HgCdAs2P2 (space group #5), 1 + 1 superlattice; PET-OMAD-S (machine-learned potential); formation energy 0.0 eV atom⁻¹
Nb6GeSb (space group #115), 2 + 2 superlattice; LAK (remark: doubtful: it includes the strain energy of another functional's geometry); formation energy -0.3 eV atom⁻¹
hexagonal SnTi3; DFT (PBEsol); formation energy -0.4 eV atom⁻¹
Pt2Mo (space group #71); PET-MAD-S 1.6 (machine-learned potential); formation energy -0.4 eV atom⁻¹
Ni2GaSnAl (space group P2/c), 2 + 2 superlattice; r2SCAN meta-GGA; formation energy -0.4 eV atom⁻¹
In2AgCuAu8 (space group #47), 1 + 1 superlattice; WC (remark: doubtful: it includes the strain energy of another functional's geometry); formation energy -0.1 eV atom⁻¹
CdY3N (space group #123); HSE06 hybrid DFT (remark: doubtful: it includes the strain energy of another functional's geometry); formation energy -0.8 eV atom⁻¹
La2TeSO2 (space group C2/m), 4 + 4 superlattice; SevenNet-l3i5 (machine-learned potential); formation energy -2.5 eV atom⁻¹
Ca2LiNaCl6 (space group #146), 1 + 1 superlattice; DFT (PBEsol); formation energy -2.2 eV atom⁻¹
Cd2Co2AuRhTa2 (space group #115), 1 + 1 superlattice; r2SCAN meta-GGA (remark: doubtful: it includes the strain energy of another functional's geometry); formation energy 0.0 eV atom⁻¹
Sc6SiGeS4 (space group #59), 2 + 2 superlattice; SevenNet-0 (machine-learned potential); formation energy -1.6 eV atom⁻¹
CoTi2Sb (space group #11); r²SCAN+rVV10; formation energy -0.4 eV atom⁻¹
LaSc3P4 (space group Cmmm); r2SCAN meta-GGA; formation energy -1.6 eV atom⁻¹
In2Ag2La (space group #139); TM; formation energy -0.3 eV atom⁻¹
Ir2ScGe (space group #139); r2SCAN meta-GGA; formation energy -0.7 eV atom⁻¹
AlTiNa2Te4 (space group #164), 2 + 2 superlattice; DFT-LDA (remark: doubtful: it includes the strain energy of another functional's geometry); formation energy -0.7 eV atom⁻¹